Computed values

Task: estimate the MACE-MPA-0 (machine-learned potential) result for NaBa₄Bi₃O (I4/mcm) (+2% [001] uniaxial strain).
Answer: mean atomic volume 37.2 Å³ per atom